The 237Np Mössbauer effect in Li5NpN4 (space group Immm) was studied in r²SCAN, where its δ(Np) relative to NpAl2 equals -67 mm/s.

Li3PoO3(OH) (space group P21/m) was studied in r2SCAN+rVV10, where its hole effective mass mh* normal to the (001) plane equals 1.3 m_e, its hole effective mass along the a axis equals 3.9 m_e and its m*h,b equals 4.2 m_e.

ordered Sc1.5In0.5N (space group P63/mmc) was studied in r²SCAN, where its unscreened Drude ħω_p equals 4.12 eV, its minimum unscreened plasma energy over polarizations equals 1.19 eV, its position of the lowest plasmon resonance equals 13.13 eV, its localised surface plasmon Q factor (−ε1/ε2) for 633 nm light equals 0.06, its solar absorptance of an opaque sample equals 49 % and its daylight transmittance of a 10 nm film equals 39 %.

LaIr4Si2 (space group P42/mnm) was studied in r²SCAN, where its unscreened Drude ħω_p equals 3.59 eV, its minimum unscreened plasma energy over polarizations equals 2.90 eV, its position of the lowest plasmon resonance equals 16.24 eV, its solar absorptance of an opaque sample equals 46 %, its daylight transmittance of a 10 nm film equals 17 % and its width of the energy range where the principal components of Re ε differ in sign equals 0.00 eV.